Calculated properties

1. ε-FeSi (P213), elements: metals: GGA-PBEsol energy of the cheapest swap of two unlike atoms 2.70 eV
2. Zr2Si (dizirconium silicide) (I4/mcm), elements: metals: r²SCAN energy of the cheapest swap of two unlike atoms 4.31 eV
3. Ba6Ge5N2 (Pmmn): r²SCAN energy of the cheapest swap of two unlike atoms 3.03 eV
4. ThCu2Ba2Se5 (C2/m), elements: metals: r²SCAN (remark: another defect is cheaper) energy of the cheapest swap of two unlike atoms 1.51 eV
5. SnTe (tin(II) telluride) (P63/mmc): r²SCAN+rVV10 energy of the cheapest swap of two unlike atoms 1.61 eV
6. Mo7Bi8Se14S12 (P1): r²SCAN+rVV10 energy of the cheapest swap of two unlike atoms 7.12 eV
7. Pt4CaP6 (R-3), elements: metals: r²SCAN energy of the cheapest swap of two unlike atoms 6.03 eV
8. SnIrPa (F-43m), elements: metals: r²SCAN energy of the cheapest swap of two unlike atoms 2.96 eV